Computed values

SevenNet-l3i5 (machine-learned potential) gives TaNbSe5 (P2/m, No. 10) (remark: without LO-TO splitting) a highest phonon wavenumber at q = 0 (without LO–TO splitting) of 258 cm⁻¹.

GW (G0W0 from LDA) predicts that KNaSe (F-43m, No. 216) has a computed band gap E_g of 3.37 eV.

DFT (PBEsol) gives Ba3LaPb2 (Immm, No. 71) a DOS within ~0.2 eV of E_F of 1.000 states/eV per atom, a G_H of 12.35 GPa and a VRH-averaged elastic modulus E of 31.72 GPa.

DFT-LDA gives MnFe4B2P (I4/mcm, No. 140) (under biaxial strain of -4.5% in the (100) plane, other dimensions fixed) a DOS within ~0.4 eV of E_F of 1.133 states/eV per atom, a spin polarisation in the vicinity of the Fermi level of -6.93 % and a largest local magnetic moment (spin contribution) of 1.045 μB.

PET-OMat-S (machine-learned potential) gives NbSi2C2Sn (P3m1, No. 156) (remark: without LO-TO splitting) a highest phonon wavenumber at q = 0 (without LO–TO splitting) of 862 cm⁻¹.

PET-MAD-S 1.6 (machine-learned potential) gives Hf4AlGa (P4/mcc) a G_H of 56.06 GPa, a VRH-averaged elastic modulus E of 140.2 GPa, a maximum phonon frequency at Γ (simulation cell) of 387.8 cm⁻¹ and a relative energy vs. I422 ordering of 4.634 meV/atom.

PBE+D3(BJ) predicts that SnSiGe2 (P-4m2, No. 115) (-2% uniaxial strain parallel to [100]) has a strain energy of 3.464 meV/atom and a uniaxial stress σ (positive in tension) of -2.125 GPa.

PET-OMAD-S (machine-learned potential) gives W3MoSi8 (P2/m, No. 10) a G_H of 166.6 GPa and a VRH-averaged elastic modulus E of 396.2 GPa.

PET-OMat-S (machine-learned potential) predicts that Hf3SnC2 (P-3m1, No. 164) has a mean atomic volume of 18.3 Å³ per atom.

PBE+D3(BJ) predicts that HfPtSSe3 (P3m1, No. 156) has a mean atomic volume of 22.0 Å³ per atom.

DFT (PBEsol) gives TlBiBr4 (Cmmm, No. 65) (remark: without LO-TO splitting) a highest phonon wavenumber at q = 0 (without LO–TO splitting) of 157 cm⁻¹.

vdW-DF-cx predicts that 3R-MoS2 (R3m) (+1.5% shear strain between [0001] and [11-20]) (remark: doubtful: the result may have an error that comes from the set-up or the analysis) has an electron effective mass m* of 0.62 m_0. Experiment gives MoS2 (P63/mmc) an electron mass of 0.85 m_e (approximate, electron-doped surface layer, density of order 1e13 cm-2, ARPES).

r2SCAN meta-GGA predicts that Ta2WZrSi4 (Pmm2) has a DOS within ~0.2 eV of E_F of 0.370 states/eV per atom.

rev-vdW-DF2 predicts that Ba2ZrTiS6 (P-3m1, No. 164) has a heat of formation of -1.96 eV/atom.

PBE0 predicts that Hg2SSe (P3m1, No. 156) (+2% uniaxial strain parallel to [0001]) has a computed smallest direct gap of 0.517 eV.

DFT (PBEsol) predicts that Ni2HfTiO6 (R3, No. 146) (-1.6% isotropic strain within the (0001) plane) has a mean atomic volume of 10.2 Å³ per atom.